formula	symmetry	system	method	remark	result	experiment
MnBa2O3I	P4/nmm	-	r²SCAN+rVV10	-	formation enthalpy -2.52 eV atom⁻¹	-
GaRh4GeAs2	Pm	(011) face	r2SCAN	on the GaAs side of (011), with the saddle 0.06 eV below the gas	H2 dissociation barrier starting from the gas-phase molecule at the r2SCAN level 0 eV	-
PtSn4	Ccce	(010) surface	r2SCAN	-	surface energy γ 0.44 J/m^2	-
Al4Ga2O9	C2/m	-	HSE06	-	theoretical VBM–CBM gap 5.55 eV	-
Ti4Mg2N3	R-3m	-	r2SCAN	-	theoretical VBM–CBM gap 0.00 eV	-
RuLaSi3	I4mm	-	r2SCAN	-	formation enthalpy -0.73 eV atom⁻¹	-
ZnWO4	Cmcm	-	r²SCAN+U	-	formation enthalpy -2.01 eV atom⁻¹	ZnWO4 (P2/c): formation enthalpy -1235 kJ/mol (298 K)
Sn3Ta8N4	P-3	-	r2SCAN	-	volumetric mass density 12.82 g/cm^3; cohesion energy 6.73 eV atom⁻¹; DOS(E_F) 0.391 per eV per atom	-
Tc3Ge	P63/mmc	-	r2SCAN	the magnetic order is undecided	net magnetization 0.00 μB/atom	-
Pt2NiV	P4/mmm	-	r2SCAN	-	volumetric mass density 15.23 g/cm^3; energy above the lowest-energy combination of other phases 48 meV/atom; cohesion energy 5.62 eV atom⁻¹; DOS(E_F) 0.88 per eV per atom	-
Ru3Pt2ZnO12	P-421m	-	r2SCAN	-	volumetric mass density 8.23 g/cm^3; energy above the lowest-energy combination of other phases 13 meV/atom; cohesion energy 4.66 eV atom⁻¹; DOS(E_F) 0.16 per eV per atom	-
ordered Mg0.5Hg0.5O	P63/mmc	-	r2SCAN	-	net magnetization 0.00 μB/atom	-